DFT results

Q: What does DD-r²SCAN give for interstitial C in diamond cubic Si (Fd-3m) (net spin 1 μB at charge +1 and 0 μB at charge 0) (remark: such values missed their lab check)?
A: The emission width at 0 K (electron capture at charge +1) is 0.14 eV and the emission width at 0 K (hole capture at charge 0) is 0.14 eV.

Q: What does DD-r²SCAN give for the W$_{\mathrm{Hf}}$–Vac$_{\mathrm{O}}$ pair in monoclinic hafnium(IV) oxide (on the O site with 3 Hf neighbours at a mean 2.08 Å, net spin 2 μB at charge +2 and 1 μB at charge +1, in a metastable form at charge +2 and +1) (remark: such values missed their lab check)?
A: The emission width at 0 K (electron capture at charge +2) is 0.47 eV.